compound, symmetry, case, functional, remark, result
Sc₄Zr, #12, -, TASK, -, electronic density of states near the Fermi level (within about 0.4 eV) 1.328 states/eV per atom
RuPt, #129, "point defect Ni_Pt, 1-in-16 replacement", HSE, -, electronic density of states near the Fermi level (within about 0.4 eV) 0.658 states/eV per atom
B8 AlP(112̄0) slab, -, 8.9 Å slab, r²SCAN+D4, -, workfunction 5.57 eV
Sc3Ru2Cu, P4/mmm, "(110) surface, 6.8 Å film", r²SCAN+rVV10, -, workfunction 4.17 eV
InGaAl₃P₅(100) slab, #44, 7.8 Å slab, HSE, -, conduction band minimum below the vacuum level 4.04 eV
TiCu₂, #191, "point defect Mg_Ti, 1-in-9 replacement", r²SCAN+rVV10, -, electronic density of states near the Fermi level (within about 0.4 eV) 0.623 states/eV per atom
ordered Mg₀.₅Hg₀.₅S(010) slab, #8, 5.7 Å slab, r²SCAN, -, γ_surf 0.39 J/m2
ordered Si₀.₅Ge₀.₅S₂, #88, -, HSE06+D3(BJ), -, electron effective mass m* 0.38 mₑ
HgZnSSe, #8, "point defect S_Se× (site 3 of 3), 48 atoms per supercell", B1WC, -, calculated max. energy gap near E_F 0.689 eV; calculated gap between the highest occupied and lowest unoccupied levels 0.689 eV
Hf₃TiSe₆Te₂, #10, "point defect S_Te, 1-in-4 replacement", rVV10, "doubtful: the cells may differ in a second way, such as a distortion that only some of them made, so their differences needn't come from the stated change", electronic density of states near the Fermi level (within about 0.4 eV) 0.278 states/eV per atom
Ba₂Sr₂P₂O(100) slab, #139, 7.2 Å slab, DFT-LDA, -, workfunction 2.90 eV
LaCu2GaSn, P4/nmm, -, PBEsol+D3(BJ), doubtful, electronic density of states near the Fermi level (within about 0.2 eV) 0.454 states/eV per atom
La3RhAl3Ge2, P-62m, "(10-10) surface, 18.7 Å film", r²SCAN, -, ⟨d_NN⟩ 2.810 Å; slab thickness between the outermost nuclei 17.68 Å; smallest interatomic separation 2.668 Å
Sr₂RuNbO₆, #225, -, r²SCAN, -, electronic density of states near the Fermi level (within about 0.4 eV) 0.274 states/eV per atom; spin polarisation near the Fermi level -81.07 %; largest single-site spin moment (m_max) 0.804 Bohr magnetons
Sn3GeO6, R3, -, HSE, -, threshold energy for strong absorption (10 per micrometer) 3.878 eV; power reflection coefficient at 589 nm 12.87 %; refractive index at a wavelength of 589 nm 2.119; k at 589 nm 0.000; refractive index at a wavelength of 193 nm 1.831; k at 193 nm 0.821
MgCu₂O₄, #74, "point defect V_Mg×, 28 atoms per supercell", PBEsol+DMFT, -, largest long-lived d-shell local moment in the paramagnetic state 0.343 Bohr magnetons; max. d-shell μ_inst 0.998 Bohr magnetons